Formula	Space group	Functional	Remark	Total magnetic moment per atom [μB per atom]	experiment
RbMo2O4	P21/m, monoclinic	r²SCAN	-	0.00	-
SrBi2Se4	R-3m, rhombohedral	r²SCAN+rVV10	-	0.00	-
LuFeB2	Pnma	r²SCAN	-	0.00	-
KNbSe2	P-6m2	r²SCAN+rVV10	-	0.00	-
KSc2Zr2C3Cl2	R-3m, rhombohedral	r²SCAN+rVV10	-	0.00	-
CoAl2O4 spinel	-	r²SCAN+U	-	0.00	-
MnCrO4	Cmcm, orthorhombic	r²SCAN+U	-	0.83	Mn0.5Cr0.5O2 (alloy, orthorhombically distorted rutile, CaCl2 type, Pnnm): saturation moment per atom = 0.107 μB
AgIn8GaAl6O24	P3m1, trigonal	r²SCANh	-	0.00	-
Lu2Sc3O7	C2/m, monoclinic	GGA-PBEsol	-	0.00	-
YCu2ScTe2Se2	P21/m, monoclinic	HSE	-	0.00	-
AlAsO4	I41md, tetragonal	r²SCAN	-	0.00	-
Ba4Fe4MoO4(SO4)7	P1, triclinic	r²SCAN+U	the magnetic order is undecided	0.00	-
Ti24N31	C2/m, monoclinic	r²SCAN	-	0.00	-
Y5Ge4Te	Pmmn, orthorhombic	GGA-PBEsol	-	0.00	-
WCrSi	I4/mmm, tetragonal	GGA-PBEsol	-	0.00	-
Y3Zr2Sn2Ge	Cmcm	r²SCAN	-	0.00	-